DFT results

| compound | symmetry | method | result |
|---|---|---|---|
| orthorhombic La4GeSbN | Cmcm, No. 63 | r2SCAN+rVV10 | mean Bader charge (La) 1.40 e; mean Bader charge (Ge) -2.00 e; mean Bader charge (Sb) -1.83 e; mean Bader charge (N) -1.78 e |
| orthorhombic PdHfSb | Pnma, No. 62 | r²SCAN | elastic constant (C44) 48.6 GPa; elastic constant (C55) 11.0 GPa; elastic constant (C66) 20.2 GPa |
| KInThBr6 | P-31c | r2SCAN+rVV10 | computed least direct gap with spin-orbit coupling 3.28 eV |
| orthorhombic Sn2NiMg | Cmcm, No. 63 | r²SCAN | absorption of a small sphere in water (400 to 700 nm) 12 μm²/μm³; absorption of a small sphere in water (700 to 1350 nm) 3.9 μm²/μm³ |
| monoclinic IrRu2 | Cm, No. 8 | r²SCAN | mean interband ε2 from 800 to 2500 nm 47 |
| monoclinic InK2P2S7 | C2/m, No. 12 | r2SCAN+rVV10 | computed least direct gap 2.33 eV |
| Ti5Ta2Nb | Fmm2 | r²SCAN | mean Bader basin volume (Ti) 13.0 Å³; mean Bader basin volume (Ta) 25.9 Å³; mean Bader basin volume (Nb) 23.0 Å³ |
| monoclinic NiBiSr2O6 | P21/c, No. 14 | r2SCAN+U | magnetisation 0.090 T; spin polarisation at Fermi level 100 % |
| monoclinic Sn3MgCa2Te6 | C2/m, No. 12 | r2SCAN+rVV10 | elastic constant (C44) 45.0 GPa; elastic constant (C55) 20.7 GPa; elastic constant (C66) 17.4 GPa; elastic constant (C15) 11.9 GPa; elastic constant (C25) -5.9 GPa; elastic constant (C35) -6.1 GPa |
| tetragonal UCdCaF8 | I-4m2, No. 119 | r2SCAN+U | site moments (U) 1.71 μB |
| orthorhombic ZrHfSi4 | Amm2, No. 38 | r²SCAN | computed band gap 0.00 eV |
| CdZnSe2 | R3m | r2SCAN+rVV10 | mean electron mass 0.12 electron masses |